Compound & Symmetry & Method & Result \\
\hline
triclinic Ag1 Cl8 H2 Ru1 & P-1 & r2SCAN+rVV10 & Bader volume averaged over Ag sites 18.5 Å³; Bader volume averaged over Ru sites 12.0 Å³; Bader volume averaged over H sites 3.3 Å³; Bader volume averaged over Cl sites 28.3 Å³ \\
rhombohedral Ga3 Mn1 Rh4 & R-3m & DFT-r2SCAN & Bader volume averaged over Mn sites 10.0 Å³; Bader volume averaged over Rh sites 16.5 Å³; Bader volume averaged over Ga sites 11.0 Å³ \\
monoclinic As3 Ca1 Fe5 & P2_1/m & DFT-r2SCAN & Bader volume averaged over Ca sites 12.3 Å³; Bader volume averaged over Fe sites 12.5 Å³; Bader volume averaged over As sites 20.5 Å³ \\
triclinic Ag2 Rb2 S1 Se3 Zr1 & P1 & r2SCAN+rVV10 & Bader volume averaged over Rb sites 28.8 Å³; Bader volume averaged over Ag sites 23.0 Å³; Bader volume averaged over Zr sites 14.6 Å³; Bader volume averaged over Se sites 36.3 Å³; Bader volume averaged over S sites 32.4 Å³ \\
tetragonal Cr1 Pd15 Zn4 & P4/mmm & DFT-r2SCAN & Bader volume averaged over Cr sites 10.6 Å³; Bader volume averaged over Pd sites 15.7 Å³; Bader volume averaged over Zn sites 11.2 Å³ \\
monoclinic Mg1 O9 Ru2 Sr3 & P2_1/c & DFT-r2SCAN & Bader volume averaged over Sr sites 15.6 Å³; Bader volume averaged over Mg sites 4.4 Å³; Bader volume averaged over Ru sites 9.5 Å³; Bader volume averaged over O sites 12.5 Å³ \\
NaAgSnCl6 & P-31c & r2SCAN+rVV10 & Bader volume averaged over Na sites 8.8 Å³; Bader volume averaged over Ag sites 19.6 Å³; Bader volume averaged over Sn sites 12.7 Å³; Bader volume averaged over Cl sites 29.8 Å³ \\
CaYbNi4Ge2 & P-6m2 & DFT-r2SCAN & Bader volume averaged over Ca sites 14.3 Å³; Bader volume averaged over Yb sites 16.7 Å³; Bader volume averaged over Ni sites 16.2 Å³; Bader volume averaged over Ge sites 20.0 Å³ \\